r2SCAN+rVV10 run on clean NiSi(010) (Pnma setting, b the shortest axis), surface Si atom (bonded to 4 Ni and Si, and to N of the adsorbate; level with the adsorbate-free surface's top heavy atom) beside intact adsorbed pyridine, areal coverage of 0.89 per square nanometer (remark: the thin slab distorts; the surface is metastable, as it has a lower form) finished: shortest bond length Si-Ni = 2.23 Å, longest bond length Si-Ni = 2.49 Å, bond length Si-Si = 2.51 Å, bond length Si-N (to the adsorbate) = 1.83 Å